Calculated properties

- Ga₄SiO₈ (C2/m), P substitutional on Si (P_Si), in the growth that favours it most: r2SCAN with HSE06 band edges formation energy (EF = Eg/2) 0.55 eV
- Li₂Pt(IO₃)₆ (P3), F substitutional on O (F_O), site 3d at 0.22 0.12 0.22, in equilibrium with the phases into which the crystal would decompose: r2SCAN with HSE06 band edges (remark: further charges may be stable) formation energy (EF = Eg/2) 0.81 eV
- Ba2AgSi3 (Fddd), In on Si's site, site 32h at 0.11 0.3 0.88, in the growth that favours it most: r2SCAN with HSE06 band edges formation energy (EF = Eg/2) 0.86 eV
- SrSi₇P₁₀ (P1), Sr self-interstitial (Srᵢ), in the growth that favours it most: r2SCAN with HSE06 band edges (remark: further charges may be stable) formation energy (EF = Eg/2) 2.72 eV